At the r2SCAN meta-GGA level, iridium-193 Mössbauer spectra of CsLi6IrO6 (R-3m, rhombohedral) shows an Ir isomer shift relative to Ir metal of -0.20 mm/s, an iridium quadrupole splitting Δ of 4.33 mm/s, a Vzz(Ir) of 28.1 ×10²¹ V/m² and an Ir-site field-gradient asymmetry parameter of 0.05.